Simulation summary

According to B3LYP-D4/C-PCM, the second transition state in the aqueous cleavage of the Sc-O bond of Sc(OH)2(H2O)-OSi(OH)3 (a cluster model of a silicate of Sc) by HF (3 further explicit waters, etchant at 1 mol/L, a path on which the metal first binds the new group; at this point: Sc-O breaks) has a r(Sc–O_leaving) of 2.910 Å and a magnitude of the imaginary vibrational frequency of 97 1/cm.